Calculated properties

gas-phase ligand exchange Mo(CH2CHCH2)Cp(CO)2 + AlCl3 → MoCpCl(CO)2 + Al(CH2CHCH2)Cl2 | r2SCAN-D4//ωB97X-D3(BJ) (remark: not checked against measurements) | enthalpy change at 298 K from the separated reactants to the singlet activated complex of step 1 of 2: 30.3 kJ mol⁻¹